Calculated properties

We ran HSE06+D3 on a nanosheet of Cl2 Hf1 S2 [C2/m, monoclinic] (1 layer) and found that its calculated VBM–CBM gap is 2.84 eV.
When Fe1 O4 Sn1 Zn1 [Imma, orthorhombic] is calculated with DFT-HSE06, the mean density of states in a window of roughly ±0.4 eV centred on EF is 0.040 states/eV per atom, the spin polarization near the Fermi level is -97.47 % and the highest spin moment of any atom is 3.585 μ_B.